Computed values

* K (potassium) in P6$_3$/mmc, no. 194: DFT (r2SCAN) heat of formation 0.00 eV atom⁻¹
* RaBeSiS$_4$ in I222, no. 23: DFT (r2SCAN) heat of formation -1.44 eV atom⁻¹
* CuAu-type InGaAs$_2$: r2SCAN+rVV10 heat of formation -0.38 eV atom⁻¹
* LiLuF$_4$ (lithium lutetium fluoride) in Pbcn, no. 60: DFT (r2SCAN) heat of formation -3.87 eV atom⁻¹